Simulation summary

Compound; Symmetry; Theory; min. optical phonon freq. at Γ (imag. as negative) [cm^-1]
monoclinic GaIrMo4Nb2; Pm; PBEsol; 91.05